DFT results

DFT-PBE predicts that a two-dimensional crystal of indium monosulfide (InS) has a lattice constant a of 3.908 Å, a mean distance to the nearest neighbour of 2.546 Å, a height between the outermost atoms of 5.180 Å and a mean distance from S to its 3 nearest neighbours of 2.546 Å.
MACE-MPA-0+D3(BJ) (machine-learned potential) gives NaAgGa2Br8 in Amm2, No. 38 a volume of 33.9 Å³/atom.
SevenNet-l3i5 (machine-learned potential) gives a neutral Cd monovacancy (V_Cd) (next to 4 S) in ordered CdS0.5Se0.5 in P3m1, No. 156 (32-atom simulation cell, with respect to the elemental phases) a formation energy of 3.10 eV.
DFT (LDA) predicts that a two-dimensional crystal of ZrSnSeS3 has an energy of mixing from ZrSnSe4 and ZrSnS4 as such sheets of 2.730 meV/atom.
PET-MAD-S 1.6 (machine-learned potential) gives a two-dimensional crystal of Pb3CSe in P3m1, No. 156 (1 ML) (remark: doubtful: it includes the strain energy of another functional's geometry) a formation energy of 0.47 eV/atom.
PET-OMat-S (machine-learned potential) gives a neutral Ga antisite on the Al site (Ga_Al) (site 1 of 2) in ordered Ga0.6Al0.4P in Cm, No. 8 (30-atom simulation cell, with respect to the elemental phases) a formation energy of 0.42 eV.
When CuO (tenorite, C2/c) is measured, the work function is 5.3 eV. DFT-PBEsol predicts that the (101) facet of cupric oxide (CuO) in P42/mmc, No. 131 (d_slab = 10.3 Å) has a work function of 5.58 eV.
MACE-MPA-0 (machine-learned potential) gives HfNbCN in P-6m2, No. 187 a volume of 13.6 Å³/atom.
HSE03 gives ordered Ge0.0625Si0.9375 in Cm, No. 8 a calculated widest gap near the Fermi level of 0.640 eV and a calculated gap between filled and empty levels of 0.640 eV.
rev-vdW-DF2 predicts that PbFBr in P4/nmm has a formation energy of -1.85 eV/atom.
DFT-PBE gives a neutral Pt vacancy (12-fold site) in Pt10AuAlP2 in Pmmm (28-atom cell, from the pure elements) a formation energy of 0.81 eV.
DFT (LDA) predicts that Ti2NbN3(010) surface in Immm, No. 71 (d_slab = 6.5 Å) has a density of states within about 0.2 eV of the Fermi level of 0.436 states/eV per atom.